First-principles data

orthorhombic Ag6Eu2SrSi6 (space group #69); MACE-MPA-0 (machine-learned potential); volume 20.2 Å³/atom
Sn4Au, (010) film, roughly 12 angstroms thick; hybrid DFT (HSE06) (remark: doubtful); density of states within about 0.2 eV of the Fermi level 0.422 states/eV per atom
orthorhombic GaO (gallium monoxide) (space group #71), (010) slab, 7.9 Å slab; SCAN+rVV10; electron affinity 3.20 eV
Ti3TaNb2GeSi2 (space group Amm2); DFT (r2SCAN); transverse speed of sound in a polycrystal 3.527 km/s; elastic Debye temperature 464.4 K
hexagonal V3Ta3Si2Ge (space group #174); MS2; density of states within about 0.4 eV of the Fermi level 0.468 states/eV per atom; spin polarisation near the Fermi level -15.68 %; largest spin moment on one atom 1.255 μB
GaNaK2As2, (010) film, roughly 7 angstroms thick; hybrid DFT (HSE06); computed band gap 1.27 eV
hexagonal AgZr2Sc6(10-10) (space group #189), 21.8 Å slab; DFT (r2SCAN); mean distance to the nearest neighbour 2.979 Å; distance between the film's outermost nuclei 20.26 Å; shortest distance between two atoms 2.746 Å
LaPdGeN (space group P4/nmm), (100) surface, 7.9 Å film; r²SCAN+SOC; surface energy 1.08 J/m2
trigonal RhRb2F6(11-20) (space group #164), 8.8 Å slab; DFT (r2SCAN); surface energy 0.36 J/m2
rhombohedral AlCsC2O6 (space group #148), neutral Al_{i} center, 40-atom simulation cell; DFT-PBEsol (remark: doubtful); computed widest gap near the Fermi level 2.281 eV
Ru2RhAl3 (space group P-3m1); DFT (LDA); density of states within about 0.2 eV of the Fermi level 0.554 states/eV per atom
tetragonal LaCa (space group #129); mBEEF (remark: doubtful); mean Fermi velocity 3.036 10⁵ m/s